DFT results

Formula & Symmetry & Case & Method & Remark & Result \\
\hline
gas-phase dipolar dissociation e⁻ + Rh(CO)(N2) → Rh(N2)⁻ + CO⁺ + e⁻ & - & - & PBE0-D3(BJ)//ωB97X-D3(BJ) & not checked against measurements & thermodynamic threshold energy at 0 K 15.29 eV \\
gaseous InHCl2 & - & name: dichlorohydridoindium & binary-encounter-Bethe (BEB) theory on Hartree-Fock orbitals with an ωB97M-V threshold & not checked against measurements & electron-impact TICS at 100 eV 9.93 Å²; electron-impact TICS at 200 eV 7.94 Å²; electron-impact TICS at 500 eV 4.75 Å²; electron-impact TICS at 1000 eV 2.91 Å² \\
diamond-cubic Ge & Fd-3m & interstitial Mo & r²SCAN with HSE06 band edges & an unsure finite-size correction; a lower state may be missing; this method missed its lab check on levels & zero-phonon transition energy for electron capture by the q = +1 defect 0.39 eV; reorganization energy for electron capture by the q = +1 defect 0.08 eV; average phonon energy ⟨ħω⟩ for electron trapping at a defect of charge +1 21 meV; Huang–Rhys factor (lower bound) for electron capture in the +1 charge state 3.8; classical electron capture barrier ΔE_b (initial charge +1) 0.29 eV; emission FWHM at 300 K for electron capture in charge state +1 0.16 eV \\
dimerized (100) face of Si0.5Ge0.5 (2×1 reconstruction, every dimer atom singly H-terminated) & - & reaction Ge-H* + Si2H6 → Ge-SiH2(SiH3)* + H2, 1.22 nm² cell & HSE06-D3(BJ)//r²SCAN+rVV10 & not checked against measurements; one random arrangement of the alloy & ΔE_rxn (separated reactants → adsorbed products) -0.67 eV; reaction energy including product desorption, relative to the separated reactants -0.63 eV; product desorption energy 0.04 eV \\
dissociation of adsorbed SiFI into adsorbed SiI and an adsorbed F atom on Ni-terminated δ-Ni2Si(100) (axes b < a < c) & - & - & rev-vdW-DF2 & - & F-Si bond length in the transition state (breaking bond) 2.20 Å; abs(ν_imag) at the TS, rigid slab 168 cm^-1; Bader charge on the adsorbate in the transition state (net) -0.34 e; ZPVE correction to the forward barrier height -0.03 eV \\
hydroxylated monoclinic HfO2(001) surface (7.6 bridging OH/nm²) & - & Cl atom (in Cl3Hf; bonded to Hf, and to Hf of the surface; accepting an H bond from O) of the adsorbed product of the step O-H* + HfCl4 → O-HfCl3* + HCl, coverage 0.95 per nm² & HSE06 ΔSCF on r²SCAN+rVV10 geometries & not checked against measurements; the product may have lower forms & Cl 2p3/2 core-level shift (CLS) from the line of Cl bound to Hf in gas-phase HfCl4 -1.94 eV \\
Al & No. 225 & interstitial F atom, most stable site, F next to 4 Al, F taken from F2 gas & r²SCAN & not checked against measurements & solution energy without ZPE correction -2.15 eV; ZPE-corrected solution energy -2.14 eV \\
amorphous gallium zinc oxide with an atomic Ga:Zn ratio of 1:5 & - & Zn atom (bonded to 4 O; 2.75 Å from the defect) at interstitial H (charge -1; as H on metal; nearest metals Zn at 1.6 Å, Zn at 2.7 Å, Zn at 2.8 Å, Zn at 3.0 Å and Zn at 3.2 Å) & HSE06 on r²SCAN geometries & such values missed their lab check; a learned potential made the glass; usually not the lowest form at this charge; includes a lasting rearrangement of the glass & electric quadrupole interaction constant C_Q(⁶⁷Zn) -34.3 MHz \\
cubic zinc-blende Zn0.67Mg0.33O with Ga substituted on 12.5% of the cation sites and 6.25% of the cation sites left vacant for charge compensation & - & stress-free, one quasi-random Zn23Mg16Ga6O48 cell & LDA & not checked against measurements & energy relative to the wurtzite phase 39.0 meV per formula unit \\
InP (F-43m) with a substitutional cadmium concentration of 1.2×10²¹ cm⁻³ (6.25% of the indium sublattice) & - & periodic array of neutral dopants, at the undoped r2SCAN+rVV10 lattice, site symmetry -43m & r²SCAN & not checked against measurements & average first-shell distance around cadmium 2.546 Å; shift of Cd away from its nominal lattice site 0.00 Å; mean nearest-neighbour distance at the substitution site in the pristine host 2.549 Å \\
amorphous In-Ga-Zn-O (In:Ga:Zn = 5:1:6) & - & Zn atom (neighbours O at 1.85, 1.96, 1.98 and 2.33 Å; nearest metal In at 2.70 Å; 2.7 Å from the defect) at an O vacancy (charge +2; the missing O was bonded to 3 In and 1 Zn; nearest metals In at 2.4 Å, In at 2.5 Å, Zn at 2.7 Å, In at 2.9 Å and Zn at 3.1 Å) & r²SCAN & such values missed their lab check; a learned potential made the glass & electric quadrupole interaction constant C_Q(⁶⁷Zn) 40.2 MHz; EFG asymmetry parameter η 0.53 \\
TiSi & No. 62 & self-supporting film (orientation (010), thickness 0.18 nm), 1 atomic layer, 300 K, current along [100] & r²SCAN & not checked against measurements; partly reconstructed from the ideal cut; magnetic here, unlike the bulk, perhaps spuriously; functionals differ widely on its moments; gapped, so only thermal carriers conduct and the value is very unsure & Sharvin conductance per unit width 0.0618 G₀/nm; Sharvin conductance per unit cross section G_Sh/A 0.0264 ×10¹⁵ S/m²; per-area ballistic conductance ratio (G/A)/(G/A)_bulk 0.110; conductivity ratio σ/σ_bulk assuming equal, constant relaxation times 0.0474 \\